We ran DFT-PBEsol on Au1 Cs5 O2 Se1 (space group P4/mmm) (with the lattice vectors of Cs5AuO2Te) and found that its lowest optical phonon at the zone centre (negative if imaginary) is 23.25 cm⁻¹. We ran HISS on β-Co2P2O7 and found that its lowest optical phonon at the zone centre (negative if imaginary) is 103.1 cm⁻¹. We ran DFT-PBEsol on Au1 Ca1 Pd1 (space group Imma) and found that its lowest optical phonon at the zone centre (negative if imaginary) is 58.49 cm⁻¹, its electron-phonon coupling constant λ is 0.147 and its electrons' mean free path at 300 K is 19.75 nm. We ran r²SCAN+D3(BJ) on O3 Sb2 (space group P21/c) (ε_biax = -1.2% in the (010) plane) (remark: doubtful: it relaxed to a cell whose proportions differ from the given one's by over 8%) and found that its lowest optical phonon at the zone centre (negative if imaginary) is 19.68 cm⁻¹. We ran DFT-r2SCAN on Au1 Ni4 (space group R-3m) (external pressure of 4 GPa) and found that its lowest optical phonon at the zone centre (negative if imaginary) is 57.00 cm⁻¹. We ran DFT (LDA) on I6 Sn1 Sr2 (space group C2/m) ((001) biaxial strain, ε∥ = +3%, ε⊥ = 0) and found that its lowest optical phonon at the zone centre (negative if imaginary) is 11.47 cm⁻¹. When Ag1 F1 (space group P63/mmc) (ε_biax = +1.2% in the (0001) plane) is calculated with DFT-r2SCAN, the lowest optical phonon at the zone centre (negative if imaginary) is 64.45 cm⁻¹. We ran CHGNet 0.3.0 (machine-learned potential) on Lu2AsBi (space group R-3m) (+1.2% biaxial strain in the (0001) plane) and found that its lowest optical phonon at the zone centre (negative if imaginary) is 47.72 cm⁻¹. We ran DFT-PBEsol on Ge1 O4 Zr1 (space group Pmn21) and found that its lowest optical phonon at the zone centre (negative if imaginary) is 112.2 cm⁻¹, its mean electronic relative permittivity is 4.987, its mean lattice thermal conductivity at 300 K is 9.829 W/(m K), its mean lattice thermal conductivity at 300 K with a single isotope of each element is 9.948 W/(m K) and its long-wavelength refractive index (mean over directions) is 2.233. We ran DFT-PBEsol on Br2 Cl4 Cs2 Hf1 (space group C2/m) (ε_biax = +2% in the (100) plane) and found that its lowest optical phonon at the zone centre (negative if imaginary) is 32.37 cm⁻¹, its mean electronic relative permittivity is 3.162 and its long-wavelength refractive index (mean over directions) is 1.778. When Al4 As1 B2 Sb5 (space group P3m1) is calculated with DFT-PBEsol, the lowest optical phonon at the zone centre (negative if imaginary) is 31.79 cm⁻¹. When Mo1 P2 (space group C2/m) (external pressure of 9 GPa) is calculated with DFT-PBEsol, the lowest optical phonon at the zone centre (negative if imaginary) is 190.9 cm⁻¹. When Al1 Br1 S1 (space group Pmn21) (with the lattice vectors of GaSBr) is calculated with MACE-MPA-0+D3(BJ) (machine-learned potential), the lowest optical phonon at the zone centre (negative if imaginary) is 44.41 cm⁻¹. We ran DFT-PBEsol on PtRhAl2 (space group Fm-3m) and found that its lowest optical phonon at the zone centre (negative if imaginary) is 126.0 cm⁻¹. When Cr1 N1 W1 (space group P4/nmm) is calculated with DFT-HSE06, the lowest optical phonon at the zone centre (negative if imaginary) is 96.27 cm⁻¹. When Hf1 S2 Se4 Zr2 (space group P3m1) (external pressure of 1.5 GPa) is calculated with rVV10, the lowest optical phonon at the zone centre (negative if imaginary) is 25.15 cm⁻¹.